Computed values

crystal & case & functional & remark & segregation energy relative to the film center (negative = favorable) [eV per Si] \\
\hline
unsupported 6-cation-layer (001) slab cleaved from ferroelectric o-HfO$_{2}$ (Pca21) & polar axis along c, 1×2 supercell (52 Å²) with 2 OH⁻ adsorbed on the positive surface and 2 H⁺ on the negative, 1 Si substituting for Hf in the negative surface's outermost cation layer & r²SCAN on r²SCAN+rVV10 geometries & the same calculation in r2SCAN+rVV10 missed its lab check; includes a lasting rearrangement of the host & -2.243 \\